crystal & symmetry & method & net magnetization [μB per atom] \\
\hline
alpha-LiAlO2 & R-3m & PBE0 & 0.00 \\
K3Cd2Bi3 & Cmcm & r²SCAN+rVV10 & 0.00 \\